DFT results

With SG4, we obtain for the neutral point defect v(Ti) in Cu4 Rh1 Ti1 (space group F4̄3m) (pure-element reservoirs, 24-atom supercell) a ΔE_f of 3.90 eV.